Computed values

According to HISS, Sc6Co2NiPt3 in I4mm (remark: doubtful) has a mixing energy relative to Sc3CoNi2 and Sc3CoPt2 in the P4/mmm structure of -15.53 meV per atom.